Crystal  Case  Functional  Remark  Result
a-HfO2 with a surface OH coverage of 6.7 per nm²  reaction O-H* + Hf(MeCp)2Me(OMe) → O-Hf(MeCp)2(OMe)* + CH4 (Hf(MeCp)2Me(OMe) = methoxo(methyl)bis(methylcyclopentadienyl)hafnium) at a full inhibitor layer of bis(dimethylamino)dimethylsilane (bound by SiMe2(NMe2)2 + H* → SiC4H12N* + C2H7N; 1.7 per nm²), 1.19 nm² of surface per supercell  HSE06-D3(BJ)//r²SCAN+rVV10  not checked against measurements; a surface atom is drawn up, over an unknown barrier; one patch of a glass that a learned potential made  ΔE_rxn (separated reactants → adsorbed products) -1.05 eV
Y2Si2O7 with an amorphous structure  reaction Si-O + H2O → Si-OH + H-O of one molecule with one Si-O bond, attack at Si 4-fold coordinated by O, leaving O linked to 2 Si and 1 Y at 128° and 139° to the reacting bond, one 1.7 Å bond chosen for low product energy  PBE0-D3(BJ) on r²SCAN+rVV10 geometries  the same calculation in r2SCAN+rVV10 missed its lab check on reaction energies; a learned potential made the glass; other bonds change too; the search is unsure in glasses with a metal  energy of the product minus that of the free molecule plus the empty glass -0.96 eV
the reaction SiH2F2* → SiH2F* + F* on Si-terminated hexagonal MoSi2(10-11)  -  optB88-vdW//rev-vdW-DF2  not checked against measurements; the surface itself rearranges; a pose with a barely broken bond is lower  reaction energy for separately adsorbed reactants and products -0.21 eV
the reaction MoCp2Cl2* + B* → MoCp2Cl* + BCl* on Mo(110)  -  rev-vdW-DF2  this method puts whole depositions too far uphill  reaction energy for separately adsorbed reactants and products -2.58 eV
Hf2Si2O5N2 with an amorphous structure  reaction Hf-N + NH3 → Hf-NH2 + H-N of one molecule with one Hf-N bond, site-averaged over 3 representative bonds  PBE0-D3(BJ) on r²SCAN+rVV10 geometries  the same calculation in r2SCAN+rVV10 missed its lab check on reaction energies; a learned potential made the glass; the search is unsure in glasses with a metal; at some sites the attacked bond doesn't fully break; at some sites it includes a lasting rearrangement of the glass  energy of the product minus that of the free molecule plus the empty glass 0.29 eV
the reaction SiH3CH3* → SiH2CH3* + H* on Ni-terminated δ-Ni2Si(100) (axes b < a < c)  -  RPBE//rev-vdW-DF2  not checked against measurements  reaction energy for separately adsorbed reactants and products -0.39 eV
AlH2(N(CH3)3)(ads) → AlH(N(CH3)3)(ads) + H(ads) on Ru(0001)  -  RPBE//rev-vdW-DF2  this method puts whole depositions too far uphill  reaction energy for separately adsorbed reactants and products -0.03 eV
Si(100)-(2×1), with one H on each dimer atom  reaction Si-H* + BuPO3H2 → Si-O2P(OH)Bu* + H2 (BuPO3H2 = butylphosphonic acid), 1.18 nm² cell  ωB97M-V//r²SCAN+rVV10  not checked against measurements  ΔE_rxn (separated reactants → adsorbed products) -1.10 eV; overall reaction energy, separated reactants to separated products -1.03 eV; reaction energy for desorption of the gaseous product 0.07 eV
H-transfer step from adsorbed CH3CH2CH3 to the Cu(111) surface, CH3CH2CH3* → CH3CH2CH2* + H*  -  r²SCAN+rVV10//rev-vdW-DF2  not checked against measurements  reaction energy for separately adsorbed reactants and products 0.73 eV
a-SiCN:H (39 at.% H, Si36N22C28H54)  reaction Si-N + CH3OH → Si-OCH3 + H-N of one molecule with one Si-N bond, site-averaged over 3 representative bonds  r²SCAN on r²SCAN+rVV10 geometries  the same calculation in r2SCAN+rVV10 missed its lab check on reaction energies; the glass is a bond-switching model; at some sites the attacked bond doesn't fully break  energy of the product minus that of the free molecule plus the empty glass 1.26 eV
the reaction Cu(acac)2* → Cu(CH3C(O)CHC(CH2)O)(acac)* + H* on Al-terminated θ-CuAl2(001)  acac: acetylacetonate  RPBE//rev-vdW-DF2  this method puts whole depositions too far uphill; a bond is so stretched that an adsorbate may be little more than its pieces; the surface itself rearranges  reaction energy for separately adsorbed reactants and products -0.52 eV
transfer of one iodine atom from adsorbed Mo(NH2)I4 to the Mo/N-terminated β-Mo2N(001) surface to leave adsorbed Mo(NH2)I3  -  RPBE//rev-vdW-DF2  this method puts whole depositions too far uphill; the program warned about an electronic state; close to its periodic image, so may depend on the cell's size  reaction energy for separately adsorbed reactants and products -1.08 eV
amorphous SiO2 with 4.1 OH per nm²  reaction C2H5O* + H* → EtOH at a full inhibitor layer of ethanol (bound by EtOH + OH* → C2H5O* + H2O; 3.4 per nm²), 1.45 nm² cell  HSE06-D3(BJ)//r²SCAN+rVV10  r2SCAN+rVV10 missed its lab check on layers' densities and losses; one patch of a glass that a learned potential made; the slab has a lower form  overall reaction energy to the desorbed, non-interacting products 2.13 eV
H-transfer step from adsorbed CH3CCH to the Ir(111) surface, CH3CCH* → CH3CC* + H*  -  optB88-vdW//rev-vdW-DF2  not checked against measurements  reaction energy for separately adsorbed reactants and products 0.54 eV
reaction Ta(NH2)Cp(CO)* → TaCp(CO)* + NH2* on N-terminated ε-TaN(10-11)  -  optB88-vdW//rev-vdW-DF2  this method puts whole depositions too far uphill  reaction energy for separately adsorbed reactants and products -0.67 eV
a-Ta2O5 with a surface OH coverage of 4.7 per nm²  reaction [C4H9O3P]H* + Ru(EtCp)2 → [C4H9O3P]Ru(EtCp)* + EtCpH (Ru(EtCp)2 = bis(ethylcyclopentadienyl)ruthenium) at a full inhibitor layer of butylphosphonic acid (bound by BuPO3H2 + OH* → PC4H10O3* + H2O; 4.7 per nm²), less one molecule per cell,, 1.27 nm² of surface per supercell  ωB97M-V//r²SCAN+rVV10  not checked against measurements; one patch of a glass that a learned potential made; the reference layer relaxed to a lower form; the slab has a lower form  ΔE_rxn (separated reactants → adsorbed products) 0.34 eV
reaction (Cp)* → cyclo[CCHCHCHCH]* + H* on Si-terminated IrSi(011) (axes b < a < c)  -  optB88-vdW//rev-vdW-DF2  not checked against measurements  reaction energy for separately adsorbed reactants and products 0.42 eV
clean TiC (100) facet  reaction H2 → H* + H*, 1.21 nm² of surface per supercell  RPBE//r²SCAN+rVV10  not checked against measurements  reaction energy from the separated reactants to the adsorbed products, with the surface annealed -0.56 eV
amorphous Si3N4 with 4.3 NH2 and 4.3 NH per nm²  reaction NH2* + iPrOH → OiPr* + NH3 (iPrOH = isopropanol), 1.16 nm² cell  rev-vdW-DF2//r²SCAN+rVV10  not checked against measurements; its edge-sharing tetrahedra may be unusually reactive; one patch of a glass that a learned potential made; the slab has a lower form  ΔE_rxn (separated reactants → adsorbed products) -1.18 eV; overall reaction energy, separated reactants to separated products -0.70 eV; reaction energy for desorption of the gaseous product 0.48 eV
*SiHCl2 → *SiCl2 + *H on the Si/Ti-terminated Ti5Si3(0001) facet  -  r²SCAN+rVV10//rev-vdW-DF2  not checked against measurements; run without spin, with rev-vdW-DF2's change with spin added; the program warned about an electronic state  reaction energy for separately adsorbed reactants and products -0.96 eV
H-covered Si(001)-2×1, with one C atom just under the site  reaction H* + H* → H2(g) (recombinative desorption) at neighbouring atoms of two dimers in one row (Si-H and Si-H), 2.36 nm² cell  r²SCAN+rVV10  not checked against measurements  energy change of reaction, final state = separated products 2.37 eV; reaction energy to the adsorbed products, before desorption 2.31 eV; energy cost of desorbing the gaseous product from the surface 0.05 eV
*SiCl3 → *SiCl2 + *Cl on Mo5Si3(110) (Si-terminated)  -  r²SCAN+rVV10//rev-vdW-DF2  not checked against measurements  reaction energy for separately adsorbed reactants and products -0.86 eV
loss of one CH3CH(CH2)CH3 ligand from Ta(CH3CH(CH2)CH3)F4* to form TaF4* and CH3CH(CH2)CH3* on aluminum-terminated Al3Ta(110)  -  rev-vdW-DF2  this method puts whole depositions too far uphill  reaction energy for separately adsorbed reactants and products -0.17 eV
CH3NH* dissociation to CH3N* + H* over the Ru/Si-terminated CsCl-type RuSi(110) slab  -  r²SCAN+rVV10//rev-vdW-DF2  not checked against measurements  reaction energy for separately adsorbed reactants and products -0.22 eV
amorphous Si2N2O with 1.7 NH2, 3.4 OH and 3.4 NH per nm²  reaction O-H* + PH2(tBu) → O-PH(tBu)* + H2 (PH2(tBu) = (tert-butyl)phosphine), 1.18 nm² cell  r²SCAN+rVV10  not checked against measurements; its edge-sharing tetrahedra may be unusually reactive; one patch of a glass that a learned potential made; the gaseous product is hardly bound there; the slab has a lower form  ΔE_rxn (separated reactants → adsorbed products) -0.08 eV
hydroxylated monoclinic ZrO2(-111), with 4.5 bridging OH per nm²  reaction O-H* + MoO2Cl2 → O-MoO2Cl* + HCl at a full inhibitor layer of butylphosphonic acid (bound by BuPO3H2 + OH* → PC4H10O3* + H2O; 4.5 per nm²), less one molecule per cell,, 1.33 nm² cell  HSE06-D3(BJ)//r²SCAN+rVV10  not checked against measurements; the reference layer relaxed to a lower form  overall reaction energy, separated reactants to separated products 0.31 eV
C2(ads) → 2 C(ads) on RhAl(110) (Al/Rh termination)  -  optB88-vdW//rev-vdW-DF2  not checked against measurements  reaction energy for separately adsorbed reactants and products 1.87 eV
dissociation of adsorbed CH3NH to adsorbed CH3 and NH on Sc/Si-terminated ScSi(010) (c < a < b setting)  -  rev-vdW-DF2  not checked against measurements; the program warned about an electronic state  reaction energy for separately adsorbed reactants and products 0.00 eV
H-terminated Ge(100)-(2×1) (one H per dimer atom)  etch step (*Ge)GeF3 + H2O(g) → *GeH + GeF3(OH)(g) (H2O breaking the last Ge-Ge back bond; once the site has reacted with 2 HF), simulation box with 1.28 nm² in-plane area  r²SCAN+rVV10  not checked against measurements; may include the relief of strain in an etched pit  overall reaction energy (isolated reactants to isolated products) 0.62 eV; reaction energy ΔEr (free reactants to adsorbed products, desorption excluded) 0.14 eV; energy required to desorb the volatile reaction product 0.48 eV
Rh(111) surface reaction Cp → cyclo[CCHCHCHCH] + H (all species adsorbed)  -  RPBE//rev-vdW-DF2  not checked against measurements  reaction energy for separately adsorbed reactants and products 0.74 eV
H-covered Si0.5Ge0.5(001)-2×1, strained to the lattice of Si (−2.0%)  reaction H* + H* → H2(g) (recombinative desorption) at neighbouring atoms of two dimers in one row (Ge-H and Ge-H), 2.36 nm² cell  rev-vdW-DF2//r²SCAN+rVV10  not checked against measurements; one random arrangement of the alloy  energy change of reaction, final state = separated products 1.56 eV
clean InN(10-10)  reaction Si (adatom) + In (top layer) → Si (top layer) + In (adatom) (an adatom's exchange into the top layer), 1.61 nm² cell  rev-vdW-DF2//r²SCAN+rVV10  not checked against measurements; a carrier lies partly on the slab's underside  ΔrE -2.95 eV